At the r2SCAN+U level, low-temperature clinopyroxene LiVSi$_{2}$O$_{6}$ shows a Bader partial charge averaged over Li sites of 0.92 e, a Bader partial charge averaged over V sites of 2.01 e, a Bader partial charge averaged over Si sites of 3.34 e and a Bader partial charge averaged over O sites of -1.60 e.
At the DFT (r2SCAN) level, orthorhombic ordered Ba$_{0.5}$Sr$_{0.5}$In$_{2}$ (Imm2) shows a Bader partial charge averaged over Ba sites of 1.15 e, a Bader partial charge averaged over Sr sites of 1.34 e and a Bader partial charge averaged over In sites of -0.62 e.
According to r2SCAN+rVV10, orthorhombic C$_{3}$H$_{10}$Cl$_{2}$N$_{2}$Pd (Pbcm) has a Bader partial charge averaged over N sites of -1.07 e, a Bader partial charge averaged over H sites of 0.20 e, a Bader partial charge averaged over Pd sites of 0.68 e, a Bader partial charge averaged over C sites of 0.22 e and a Bader partial charge averaged over Cl sites of -0.60 e.
At the DFT (r2SCAN) level, BaCo2Sn8 (Cccm) shows a Bader partial charge averaged over Ba sites of 1.26 e, a Bader partial charge averaged over Co sites of -0.51 e and a Bader partial charge averaged over Sn sites of -0.03 e.
At the DFT (r2SCAN) level, trigonal Sc$_{2}$PtAuGe$_{2}$ (P3m1) shows a Bader partial charge averaged over Sc sites of 1.64 e, a Bader partial charge averaged over Pt sites of -1.54 e, a Bader partial charge averaged over Au sites of -1.24 e and a Bader partial charge averaged over Ge sites of -0.25 e.
According to r2SCAN+U+rVV10, monoclinic PbMn$_{2}$I$_{8}$ (C2/m) has a Bader partial charge averaged over Pb sites of 1.00 e, a Bader partial charge averaged over Mn sites of 1.15 e and a Bader partial charge averaged over I sites of -0.41 e.
At the DFT (r2SCAN) level, orthorhombic Pb$_{2}$IF$_{3}$ (Cmcm) shows a Bader partial charge averaged over Pb sites of 1.48 e, a Bader partial charge averaged over I sites of -0.67 e and a Bader partial charge averaged over F sites of -0.77 e.
At the DFT (r2SCAN) level, Ba2PdPt3In4 (P-4m2) shows a Bader partial charge averaged over Ba sites of 1.32 e, a Bader partial charge averaged over Pd sites of -0.70 e, a Bader partial charge averaged over Pt sites of -1.29 e and a Bader partial charge averaged over In sites of 0.48 e.
At the DFT (r2SCAN) level, monoclinic YbH$_{2}$P$_{2}$O$_{7}$ (C2/c) shows a Bader partial charge averaged over Yb sites of 1.72 e, a Bader partial charge averaged over H sites of 0.67 e, a Bader partial charge averaged over P sites of 3.87 e and a Bader partial charge averaged over O sites of -1.54 e.
According to r2SCAN+rVV10, C14H11CdClN4S (P-1) has a Bader partial charge averaged over Cd sites of 1.26 e, a Bader partial charge averaged over C sites of 0.27 e, a Bader partial charge averaged over N sites of -1.34 e, a Bader partial charge averaged over H sites of 0.08 e, a Bader partial charge averaged over S sites of 0.14 e and a Bader partial charge averaged over Cl sites of -0.68 e.
According to r2SCAN+rVV10, monoclinic AgSbBr$_{4}$ (C2/c) has a Bader partial charge averaged over Ag sites of 0.53 e, a Bader partial charge averaged over Sb sites of 1.40 e and a Bader partial charge averaged over Br sites of -0.48 e.
According to DFT (r2SCAN), cubic Ti$_{6}$Ni$_{7}$Zn$_{16}$ (Fm$\bar{3}$m) has a Bader partial charge averaged over Ti sites of 1.19 e, a Bader partial charge averaged over Ni sites of -0.63 e and a Bader partial charge averaged over Zn sites of -0.17 e.